- C1 Mo1 N1 Ta1 (P3m1), ε_biax = +1% in the (0001) plane, all other strains zero: DFT-r2SCAN density of electronic states g(E) within roughly 0.4 eV on either side of the Fermi level 0.397 states/eV per atom, strain energy E_s 5.265 meV atom⁻¹, mean in-plane stress σ_∥ (positive = tensile) 7.634 GPa
- Cs1 H6 Ru1 Tl1 (F-43m): SevenNet-l3i5 (machine-learned potential) E_f -0.02 eV per atom
- Sc6 Se1 Te1 (Amm2): DFT-r2SCAN density of electronic states g(E) within roughly 0.2 eV on either side of the Fermi level 1.063 states/eV per atom
- Cd1 Pb4 S2 Te3 (Cm), pressurized to 4 GPa: DFT-r2SCAN cell length a 14.21 Å, unit-cell parameter b 4.299 Å, unit-cell parameter c 10.53 Å, mass density 8.229 g cm⁻³, mean distance to the closest neighbouring atom 2.931 Å, distance from tellurium to the closest atom in its first coordination shell 3.015 Å
- Au6 Hf1 Mn1 (C2/m): DFT-PBEsol net magnetization 0.53 Bohr magnetons per atom
- Al1 La12 Sn3 (P4/mmm), with the lattice vectors of La12Zn3Al: DFT-r2SCAN density of electronic states g(E) within roughly 0.4 eV on either side of the Fermi level 1.114 states/eV per atom
- ZrRhGa (P63/mmc): vdW-DF-cx calculated band gap 0.00 eV
- Ga4 Mn3 (Immm): DFT-PBEsol atomic volume 13.6 Å3/atom
- C4 Cr1 Ta4 (I4/m), with the lattice vectors of Ta4NbC4: DFT-r2SCAN density of electronic states g(E) within roughly 0.2 eV on either side of the Fermi level 0.305 states/eV per atom, near-E_F spin polarization 14.80 %, largest single-site spin moment (m_max) 2.881 Bohr magnetons
- Al4 Ca1 La1 (F-43m): r2SCAN+SOC density of electronic states g(E) within roughly 0.2 eV on either side of the Fermi level 0.630 states/eV per atom
- As1 In1 Na1 (C2/m): PET-MAD-S 1.6 (machine-learned potential) E_f -0.49 eV per atom
- Cu2 Ge3 Sn1 Sr2 (Amm2): LAK calculated band gap 0.00 eV
- Pt3Ni5Ge3Si5 (Cm): DFT-PBEsol atomic volume 13.5 Å3/atom
- Fr4 Hg1 P2 (R-3m): PET-MAD-S 1.6 (machine-learned potential) E_f -0.39 eV per atom
- Hg3 Mg1 Se3 Te1 (Amm2): DFT-HSE06 E_f -0.55 eV per atom
- Li2AuBi (Cmcm): DFT-HSE06 (remark: doubtful: it includes the strain energy of another functional's geometry) E_f -0.46 eV per atom
- Nb2 Ni1 Se6 (C2/m): DFT-r2SCAN (remark: doubtful: it includes the strain energy of another functional's geometry) E_f -0.78 eV per atom
- Ti3Ta2NbGe4 (Amm2), -2% biaxial strain in the (001) plane: DFT-PBEsol density of electronic states g(E) within roughly 0.2 eV on either side of the Fermi level 0.337 states/eV per atom, strain energy E_s 13.89 meV atom⁻¹, mean in-plane stress σ_∥ (positive = tensile) -6.978 GPa
- Ca5Ga4Sn (P4/mmm): DFT-r2SCAN density of electronic states g(E) within roughly 0.2 eV on either side of the Fermi level 0.384 states/eV per atom
- Ir1 Mn1 Rh1 V1 (Pmmm), +4.5% equibiaxial strain in (001): DFT-PBEsol (remark: doubtful) cell length a 3.786 Å, unit-cell parameter b 3.938 Å, unit-cell parameter c 3.614 Å, mass density 12.36 g cm⁻³, mean distance to the closest neighbouring atom 2.617 Å, distance from manganese to the closest atom in its first coordination shell 2.617 Å
- Al4 Ga1 Ir5 (P4/mmm), +1.5% shear, axes [110] and [001]: DFT (LDA) density of electronic states g(E) within roughly 0.2 eV on either side of the Fermi level 0.310 states/eV per atom
- Fe1 O1 Se1 (P21/c), pressurized to 20 GPa: PET-OMat-S (machine-learned potential) atomic volume 13.2 Å3/atom
- Cr1 Fe1 V1 (P4/nmm): LAK (remark: doubtful) net magnetization 0.52 Bohr magnetons per atom
- In4AlAs3Sb2 (Imm2): MS0 (remark: doubtful: it includes the strain energy of another functional's geometry) E_f -0.23 eV per atom